Computed values

| compound | space group | method | result |
|---|---|---|---|
| rhombohedral Tl3CeSb3Se8 | R-3m | r2SCAN+rVV10 | V/N 30 A^3/atom |
| tetragonal Rb2US4 | I4/mmm | r2SCAN+rVV10 | conduction-band effective mass 2.30 m0 |
| orthorhombic Sr5GeBi2 | Pnma | r2SCAN shifted to the HSE06 gap with spin–orbit coupling | theoretical blueshift of the absorption onset from the bandgap 0.15 eV; direct-transition absorption onset at α = 10 × 10⁴ cm⁻¹ 1.34 eV; direct absorption coefficient at 589 nm 39 per μm; ideal solar cell efficiency η (thickness L = 0.5 μm, direct absorption) 9.3 % |
| orthorhombic lithium gallium oxide | Pna21 | DFT-r2SCAN | E(VB) − E(VB−1) 0.01 eV |